Computed values

## rutile TiO2 with 1 Ti replaced by Ba and 1 oxygen vacancy in a supercell of 16 formula units, lowest arrangement found, stress-free, space group P1, the ideal rutile cell's axes a ≤ b
LDA results
remark: not checked against measurements; the rutile cell is partly reconstructed; the rutile cell can't hold a distortion that may lower it; the cell is polar, so this may be a frozen ferroelectric's response; undoped rutile TiO2 comes out much too soft; includes local shifts around the defects
ionic polarization from formal charges: 40.0 μC/cm²

## reduced-density amorphous InGaZnO4 (ρ = 4.75 g cm⁻³), O atom (bonded to 1 In, 1 Ga and 1 Zn; 3.99 Å from the defect) at interstitial H (charge -1; as a hydroxyl; nearest metals Ga at 2.4 Å, Ga at 2.5 Å, Zn at 2.5 Å, Zn at 3.2 Å and In at 3.4 Å)
r²SCAN results
remark: such values missed their lab check; a learned potential made the glass; metals trap two of the electrons, and in HSE06 such forms are almost never as stable as charge +1; includes a lasting rearrangement of the glass; the sign means little, as η is near 1
quadrupole coupling C_Q of ¹⁷O: -4.49 MHz
field-gradient asymmetry η: 0.92

## bare bixbyite In2O3(111), top In atom (originally bonded to 5 O) carrying 3 CF3COO (the surface has 3 H on its O atoms), 1.78 nm² cell
r²SCAN+rVV10 results
remark: a state may be metastable
Bader charge of the In atom: 2.05 e
total Bader charge of the ligands: -2.32 e
outward displacement of the In atom: 1.02 Å
length of the In atom's shortest bond to the surface: 2.12 Å
number of the In atom's remaining bonds to the surface: 3

## Cl-on-Se substitutional defect in suspended monolayer 2H-WSe2 subjected to 2% equibiaxial tension
HSE results
remark: depends on the cell's size; not checked against measurements
formation energy when neutral (from Cl2 gas and solid Se): 1.46 eV